DFT results

When Y-site Ca in YF3 (yttrium fluoride) (space group P-3c1) (1 in 6) is calculated with DFT-PBEsol, the total magnetization of the cell is 0.955 μ_B and the maximum local spin moment is 0.090 μ_B.
When Sr2AgGa (space group Amm2) is calculated with DFT-PBEsol, the lowest ω_opt(Γ) (< 0 if imaginary) is 84.44 cm^-1.